{"compound": "InTa on amorphous Al2O3", "method": "r2SCAN", "remark": "a learned potential made the glass", "work function of the parted electrode [eV]": 4.17, "unrelaxed work of separation [J/m²]": 0.541}
{"compound": "amorphous HfO2/Al3Au interface", "method": "r2SCAN", "remark": "a learned potential made the glass", "work function of the parted electrode [eV]": 4.12, "unrelaxed work of separation [J/m²]": 2.06}
{"compound": "amorphous ZrO2/AuZr interface", "method": "r2SCAN", "remark": "a learned potential made the glass", "work function of the parted electrode [eV]": 3.46, "unrelaxed work of separation [J/m²]": 3.42}
{"compound": "AgNb on amorphous HfSiO4", "method": "r2SCAN", "remark": "a learned potential made the glass", "work function of the parted electrode [eV]": 3.92, "unrelaxed work of separation [J/m²]": 0.351}
{"compound": "Zr on amorphous ZrO2", "method": "r2SCAN", "remark": "a learned potential made the glass", "work function of the parted electrode [eV]": 3.43, "unrelaxed work of separation [J/m²]": 4.24}
{"compound": "Mn on amorphous HfSiO4", "method": "r2SCAN", "remark": "a learned potential made the glass", "work function of the parted electrode [eV]": 4.31, "unrelaxed work of separation [J/m²]": 1.63}
{"compound": "amorphous HfO2/Hf3Nb interface", "method": "r2SCAN", "remark": "a learned potential made the glass", "work function of the parted electrode [eV]": 3.59, "unrelaxed work of separation [J/m²]": 3.82}
{"compound": "amorphous ZrO2/AlNi interface", "method": "r2SCAN", "remark": "a learned potential made the glass", "work function of the parted electrode [eV]": 4.20, "unrelaxed work of separation [J/m²]": 2.18}
{"compound": "amorphous ZrO2/SnSr interface", "method": "r2SCAN", "remark": "a learned potential made the glass", "work function of the parted electrode [eV]": 2.65, "unrelaxed work of separation [J/m²]": 1.98}
{"compound": "amorphous HfO2/Tc3Ir interface", "method": "r2SCAN", "remark": "a learned potential made the glass", "work function of the parted electrode [eV]": 4.30, "unrelaxed work of separation [J/m²]": 2.48}
{"compound": "amorphous ZrO2/RhTi interface", "method": "r2SCAN", "remark": "a learned potential made the glass", "work function of the parted electrode [eV]": 3.79, "unrelaxed work of separation [J/m²]": 3.14}
{"compound": "CrRh on amorphous ZrO2", "method": "r2SCAN", "remark": "a learned potential made the glass", "work function of the parted electrode [eV]": 4.32, "unrelaxed work of separation [J/m²]": 2.56}
{"compound": "Ir3Co on amorphous HfSiO4", "method": "r2SCAN", "remark": "a learned potential made the glass", "work function of the parted electrode [eV]": 4.98, "unrelaxed work of separation [J/m²]": 1.02}
{"compound": "MnPt on amorphous Al2O3", "method": "r2SCAN", "remark": "a learned potential made the glass", "work function of the parted electrode [eV]": 4.70, "unrelaxed work of separation [J/m²]": 1.68}
{"compound": "PdTa on amorphous Al2O3", "method": "r2SCAN", "remark": "a learned potential made the glass", "work function of the parted electrode [eV]": 4.29, "unrelaxed work of separation [J/m²]": 1.50}
{"compound": "amorphous HfO2/NbY interface", "method": "r2SCAN", "remark": "a learned potential made the glass", "work function of the parted electrode [eV]": 3.02, "unrelaxed work of separation [J/m²]": 3.55}